With DFT-HSE06, we obtain for mercury(I) tungstate (C2/c) a theoretical least direct gap of 2.94 eV.
With DFT-HSE06, we obtain for BaCoO2 (P3121) a theoretical band gap of 2.6 eV.
With DFT-r2SCAN, we obtain for chloryl fluoride (Cc) a volume of 17 Å³/atom.
With r2SCAN+U, we obtain for CaMn2O8Sr3 (P4mm) a largest atomic moment of 2.53 μB, a magnetisation of 0.00 T and a lead of parallel spins over the best other order of -59 meV per magnetic atom.
With DFT-r2SCAN, we obtain for Ba4Cu3O12W (R-3m) a density of 6.99 g/cm³, an energy above competing phases of 55 meV/atom and a cohesive energy of 5.14 eV/atom.
Calculations on Rb2KCoF6 (Fm-3m) with DFT-HSE06 yield a theoretical least direct gap of 5.49 eV.
Calculations on CoF6K2 (Fm-3m) with r2SCAN+U yield a volume of 15 Å³/atom.
Calculations on cubic potassium fluorogermanate with DFT-HSE06 yield a theoretical least direct gap of 8.84 eV.